formula & space group & system & functional & remark & result \\
\hline
trigonal BiGeLiSe₃ & P3m1 & - & DFT (r2SCAN) & - & bulk modulus B0 39 GPa \\
rhombohedral AsBeK₄P & R3m & - & mTASK & doubtful & harmonic average of the effective mass of holes over crystal directions 5.237 mₑ \\
Sn4SbAs2 & P1 & - & DFT (PBEsol) & - & E_form 0.02 eV/atom \\
monoclinic C₅OsSe₅ & C2/c & in the C₅FeSe₅ lattice & DFT (r2SCAN) & - & harmonic average of the effective mass of holes over crystal directions 1.066 mₑ \\
BeCN2 & I-42d & - & hybrid DFT (HSE06) & - & atomic volume 9.5 A^3/atom \\
ZrTaFe3Co & R3m & - & DFT (PBEsol) & - & E_form -0.27 eV/atom \\
monoclinic C₇H₇NO₂Te₄ & P2₁/c & - & HSE06+D3 & - & calculated energy gap 1.24 eV \\
Ca3Ag2Sn & P4/mmm & - & DFT-LDA & - & E_form -0.48 eV/atom \\